First-principles data

Task: estimate the r2SCAN+rVV10 result for the reaction Hf(NEtMe)4 → Hf(NEtMe)3* + NEtMe* (dissociative adsorption) on bare α-quartz SiO2(0001), closed by siloxane bridges (A = 1.44 nm² per surface cell) (remark: may be largely strain).
Answer: new Hf-O bond length in the product 2.01 Å and new N-Si bond length in the product 1.71 Å

Task: estimate the HSE06 on r2SCAN geometries result for an O atom (bonded to 1 In and 2 Ga at 1.85 to 2.20 Å) in amorphous InGaZnO4 (defect-free, melt-quenched sample 1) (remark: such values missed their lab check; a learned potential made the glass).
Answer: C_Q(¹⁷O) 4.69 MHz

Q: What does PBEsol on rescaled r2SCAN geometries give for a self-supporting film (orientation (101), thickness 1.19 nm) of WSi2 (I4/mmm) (12-atomic-layer slab, both surfaces Si-terminated, unrelaxed spacing of 0.99 Å to the subsurface W layer, T = 300 K, transport along [1-1-1]) (remark: not checked against measurements)?
A: The Sharvin conductance per unit width with EF shifted by -0.2 eV is 7.62 G₀/nm, the Sharvin conductance per unit width with EF shifted by -0.1 eV is 6.91 G₀/nm, the Sharvin conductance per unit width with EF shifted by +0.1 eV is 5.77 G₀/nm and the Sharvin conductance per unit width with EF shifted by +0.2 eV is 4.92 G₀/nm.

Task: estimate the DFT-PBEsol result for interstitial Sn in zinc-blende SiGe (F-43m) (an ordered alloy, in the lowest form on its migration path) (remark: a rival form or path lies close; not checked against measurements).
Answer: P_min (q = 0), lowest principal value of the elastic dipole tensor Pij (P > 0 for expansion) 9.9 eV, second-largest principal component of the elastic dipole tensor for charge state 0 (positive if the defect expands the lattice) 11.7 eV and maximum eigenvalue of the elastic dipole tensor Pij for q = 0 (positive = expansive) 17.8 eV

Q: What does HSE06 on r2SCAN geometries give for an O atom (neighbours Ga at 1.84 Å (which has 4 O), Ga at 1.85 Å (4 O), In at 2.20 Å (4 O); 3.03 Å from the defect) at an O vacancy (charge +1; the missing O was bonded to 1 In and 2 Ga; nearest metals Ga at 1.7 Å, In at 2.1 Å, Ga at 2.5 Å, In at 3.1 Å and Ga at 3.6 Å) in a-In-Ga-O (cation ratio In:Ga = 1:2) (remark: a learned potential made the glass; this form is never the stable one in HSE06)?
A: The s contribution to the local spin moment in the PAW sphere is 0.009 electrons and the p contribution to the atom's net spin in its projector augmented-wave (PAW) sphere is 0.064 electrons.

Task: estimate the B2GP-PLYP-D3(BJ)//ωB97X-D3(BJ) result for the capture of a free electron by vapor-phase W(C2H4)(CO)4 with dissociation to W(C2H4)(CO)3⁻ + CO (remark: not checked against measurements).
Answer: thermochemical threshold at 0 K 0.11 eV

Q: What does r2SCAN+rVV10 give for wurtzite ZnO with Mg on 4.17% of the cation sites (stress-free, one quasi-random Zn46Mg2O48 cell, uniform polarization reversal through the layered hexagonal structure)?
A: The ½ΔP on switching, c-axis component is 85.1 μC/cm², the mean anion shift relative to the cation sublattice is 1.247 Å and the effective anion charge averaged over the switching path is -2.00 e.

Task: estimate the PBEsol ΔSCF on r2SCAN+rVV10 geometries result for a Si atom (bonded to 3 H and N) of intact adsorbed SiH3(NEt2) on bare CoSi2(111), ending in a Si-Co-Si trilayer (coverage 0.91 per nm²) (remark: not checked against measurements; at best metastable, as a reacted form is lower).
Answer: core-level Si 2p3/2 binding-energy shift (relative to Si bonded to 3 H and N in gaseous SiH3(NEt2), after adding the adsorbate-free surface's work function) -0.21 eV

Q: What does r2SCAN+rVV10//rev-vdW-DF2 give for Al(N(CH3)2)(C2H5) adsorbate on Al3Sc(111) with mixed Al/Sc termination (remark: the same calculation in rev-vdW-DF2 missed its lab check)?
A: The formation energy relative to Al(s), CH4(g), NH3(g) and H2(g) is 1.85 eV.

Q: What does r2SCAN+rVV10 give for a vacuum-separated HfO2 (101) slab containing 8 cation planes and constructed from the non-centrosymmetric orthorhombic structure (space group Pca2_1) (c as the polar axis, uptake of 3 NH3 per surface in a 36 Å² cell) (remark: not checked against measurements; it may have no barrier to the lower form; only metastable)?
A: The cation Bader charge averaged over cation layer 7 (layer 1 at the positive polar face) is 2.66 e and the cation Bader charge averaged over cation layer 8 (layer 1 at the positive polar face) is 2.62 e.

Q: What does transition-state theory on rev-vdW-DF2//r2SCAN+rVV10 give for the reaction Ru(chd)(CO)3 → C9H7O3Ru* + H* (by C-H scission; Ru(chd)(CO)3 = tricarbonyl(1,3-cyclohexadiene)ruthenium) at a full inhibitor layer of trimethoxy(propyl)silane (bound by Si(nPr)(OMe)3 → SiC6H15O3* + ½ H2; 1.9 per nm²) on bare Ru(0001) (1.57 nm² cell, gas at 10 Pa) (remark: not checked against measurements; an unconfirmed saddle; no path to this product was searched; the inhibitors move aside, over an unknown barrier; with estimated vibrations)?
A: The common logarithm of the net per-site reaction rate in s⁻¹ at 150 °C, competition from other reactions ignored is -16.3, the common logarithm of the net per-site reaction rate in s⁻¹ at 250 °C, competition from other reactions ignored is -14.0 and the common logarithm of the net per-site reaction rate in s⁻¹ at 350 °C, competition from other reactions ignored is -12.3.

Q: What does HSE06 ΔSCF on r2SCAN geometries give for F on O's site next to P on Si's site in Si2N2O (Cmc21) (charge 0, atom: P with 3 N at 1.73 to 1.76 Å, part of the defect) (remark: such values missed their lab check, which had only other elements)?
A: The ΔEB(P 2p) relative to P_Si (q = +1) is -3.60 eV.

Task: estimate the transition-state theory on r2SCAN+rVV10 result for the reaction Si2H6(g) + H* → SiH3* + SiH4(g) (exchange with a surface group; the molecule's Si atom gives one of its own H atoms to the leaving group, and takes the surface's) at a surface Si atom on Si(001)-(2×1):H at an in-plane strain of −1.5% (A = 2.29 nm² per surface cell) (remark: not checked against measurements).
Answer: log10 of the rate constant in s⁻¹ from the adsorbed state at 800 °C 4.2

Q: What does ωB97M-V/SMD//B3LYP-D4 give for aqueous-phase scission of the silicon–oxygen bond in Si(OSiH3)F2-OSiH3 (a molecular model for SiO2) by HF (associative pathway, 6 additional explicit waters, etchant concentration 1 mol/L) (remark: this method missed its lab check)?
A: The ΔG‡ at 25 °C (maximum rise in G from the reactants or any prior minimum) is 41.0 kJ mol⁻¹, the decadic logarithm of the Eyring–Polanyi rate per bond in s⁻¹ at 25 °C with etchant at 1 mol dm⁻³ is 5.6 and the log10 k_Eyring (second order, per bond, k in L mol⁻¹ s⁻¹, dilute limit, 25 °C) is 5.6.

Q: What does RPBE + Boltzmann transport with electron-phonon scattering give for C11b Hf2Cu (remark: the same calculation in r2SCAN missed its lab check on Hall coefficients for a constant mean free path)?
A: The ordinary RH (B ∥ a, B → 0, 295 K) is 7.47 ×10⁻¹⁰ m³/C, the low-field ordinary RH (295 K, H ∥ c) is 1.50 ×10⁻¹⁰ m³/C, the ordinary ⟨RH⟩ (295 K, B → 0, orientation average) is 5.48 ×10⁻¹⁰ m³/C and the μ_Hall (295 K, e-ph scattering only, from direction-averaged quantities) is 19 cm²/(V s).

Q: What does DFT (LDA) give for B-substituted wurtzite AlN (4.17% cation-site substitution) (uniform switching path through layered-hexagonal, (0001) film, ε_biax = +1%, one quasirandom Al46B2N48 cell)?
A: The ½ΔP on switching, c-axis component is 133.1 μC/cm².

Task: estimate the r2SCAN+rVV10 on rescaled rev-vdW-DF2 geometries result for interstitial boron just below the silicon-terminated (10-12) surface of TaSi2 (most stable subsurface site within 2.15 Å of the surface, 1.0 B per nm²) (remark: the same calculation in rev-vdW-DF2 missed its lab check on pure metals).
Answer: absorption energy of B relative to BH3(g) − 3/2 H2(g) (negative = exothermic) -0.62 eV and energy difference ΔE with respect to B at the surface adsorption site 0.33 eV

Q: What does LAK + Landauer transport give for the (10-15)[1-210] symmetric tilt grain boundary of hcp Os (remark: the same calculation in r2SCAN missed its lab check)?
A: The Sharvin-corrected specific resistance is 0.996 fΩ m², the mean electron reflection probability is 59.1 % and the specific Landauer conductance (per unit area) is 0.5937 ×10¹⁵ S/m².

Task: estimate the HSE06 (partly with r2SCAN force constants) + T-matrix and Boltzmann transport result for As on the Ga site (As(Ga)) in corundum-type Ga2O3 (charge state 0, defect concentration 1×10²⁰ cm⁻³, orientational average) (remark: the same calculation in r2SCAN missed its lab check; may not be converged in the phonon mesh).
Answer: reduction in lattice thermal conductivity at 300 K 16 % and increase in inverse thermal conductivity at 300 K 13 m K/kW

Q: What does transition-state theory on ωB97M-V//PBE0-D3(BJ) give for the gas-phase reaction ScEt3 → ScHEt2 + C2H4 (remark: not checked against measurements; the saddle lies below the separated products)?
A: The log10 k∞ (s⁻¹) at 200 °C is 3.5, the log10 k∞ (s⁻¹) at 300 °C is 5.1 and the log10 k∞ (s⁻¹) at 400 °C is 6.3.

Q: What does RPBE//rev-vdW-DF2 give for Ir(cod)Cp adsorbed on Ir(211) (cod: 1,5-cyclooctadiene) (remark: the same calculation in rev-vdW-DF2 missed its lab check)?
A: The formation energy (against Ir(cod)Cp(g)) is 0.07 eV and the formation energy referenced to solid Ir and gas-phase CH4 and H2 is 16.25 eV.

Q: What does DFT-r2SCAN give for wurtzite Al0.75Sc0.25N co-doped with Zn (2.08% of cation sites) and Hf (2.08% of cation sites) (fully relaxed, single Al34Sc12HfZnN48 SQS) (remark: the same calculation in r2SCAN+rVV10 missed its lab check)?
A: The k_t² is 14.7 %.

Q: What does r2SCAN+rVV10 give for the reaction Br* + H* → HBr(g) (recombinative desorption) at the two atoms of one dimer (Ge-Br and Ge-H) on otherwise clean Ge(001)-2×1 (2.56 nm² cell) (remark: not checked against measurements)?
A: The ΔE to the non-interacting products (reaction energy) is 2.11 eV.

Q: What does DFT-r2SCAN give for Sn_N at the (0001) I1 stacking fault in AlN (P6_3mc) (q = -1)?
A: The QTAIM charge of Sn in the site adjacent to the fault plane is -2.68 e, the shortest interatomic distance from Sn at the site adjacent to the fault plane (closest site) is 2.327 Å, the Bader charge of Sn far from the fault is -2.70 e and the Sn nearest-neighbour distance far from the fault plane is 2.323 Å.

Q: What does DFT-r2SCAN give for an O vacancy in an orthorhombic-phase Hf0.5Zr0.5O2 stack with TiN(111) top and bottom electrodes and an additional 5.6 O atoms/nm² ((2 Hf, 2 Zr)-coordinated site in the orthorhombic Hf0.5Zr0.5O2 film, 4.0 Å off the outer plane of electrode atoms at interface no. 2, 6.3×10¹³ defects per cm²) (remark: one site in one model; the oxide holds a little charge at the Fermi level; only its sign was checked against measurements)?
A: The change in electron barrier height, ΔΦB,n (positive = higher EWF) is 0.01 eV.

Task: estimate the PBE0-D3(BJ) on r2SCAN+rVV10 geometries result for the reaction Si-CH3 + HF → Si-F + CH4 of one molecule with one Si-CH3 bond in OSG (SiCOH) with one methyl group per Si atom (modeled as Si22C22O33H66) (scission of one 1.85 Å bond chosen for its low-energy product, with 3 O and 1 C around the attacked silicon and 3 H and 1 Si around the leaving carbon, whose other bonds lie 110°, 110° and 113° from it) (remark: barely checked against measurements; the glass is a bond-switching model; probably about 0.2 eV too low, to judge by coupled cluster on molecules).
Answer: transition state energy ETS (referenced to the free gas and pristine glass) 1.73 eV and reaction barrier measured from the molecule's most stable state beside the bond 1.93 eV

Q: What does r2SCAN+rVV10 give for the reaction [C2H2O2]H* + RuO4 → [C2H2O2]ORuO2(OH)* at a full inhibitor layer of acetic acid (bound by AcOH → C2H3O2* + ½ H2; 6.7 per nm²) on bare copper(111) (A = 1.48 nm² per cell) (remark: not checked against measurements; from a constrained structure, not a true saddle; the adsorbed precursor is ionized, so this holds only at about one per cell)?
A: The activation barrier from the adsorbed state is 0.19 eV.

Q: What does DFT-HSE06 give for oxygen vacancy near the a-HfO2/a-InGa3Zn2O8 interface (distance to interface 2 = 5.0 Å, in a-InGa3Zn2O8, nearest neighbors 2 × Ga, 1 × In) (remark: one site in one model)?
A: The net spin polarization N↑ − N↓ in charge state +1 is 1 μ_B, the minimum Ga-In distance across the vacancy (q = +1) is 3.61 Å and the highest Hirshfeld atomic spin density, on Ga, q = +1 is 0.45 μ_B.

Task: estimate the r2SCAN with HSE06 band edges result for Rh on the Ga site (Rh(Ga)) in α-GaN (remark: less sure for a partly filled d or f shell; the host's gap may be too narrow).
Answer: trap level Et − Ev (2+/+) 1.07 eV, trap depth Ec − Et (2+/+) 2.15 eV, trap level Et − Ev (+/0) 1.65 eV, trap depth Ec − Et (+/0) 1.57 eV, trap level Et − Ev (0/-) 2.23 eV and trap depth Ec − Et (0/-) 0.98 eV

Task: estimate the RPBE on r2SCAN+rVV10 geometries result for a shorted capacitor of tetragonal (P4mm) PbTiO3 (001) between Pt(001) electrodes (25 cation planes thick, ending in TiO2, fcc Pt strained to fit the film, abrupt single-domain model) (remark: not checked against measurements).
Answer: Ez in the film (+z along the out-of-plane polarization) -0.9 MV/cm

Task: estimate the DFT-r2SCAN result for a-InZnO_x (In:Zn = 2:1) (remark: a learned potential made the glass).
Answer: proportion of O atoms with CN = 3 23 %, proportion of O atoms with CN = 4 76 % and proportion of O atoms with CN = 5 2 %

Task: estimate the HSE06 on r2SCAN geometries result for an O atom (bonded to 1 Ga and 3 Zn at 1.88 to 2.33 Å) in non-crystalline In–Ga–Zn oxide with [In]:[Ga]:[Zn] = 1:1:4 (defect-free, melt-quenched sample 1) (remark: such values missed their lab check; a learned potential made the glass).
Answer: C_Q(¹⁷O) 2.79 MHz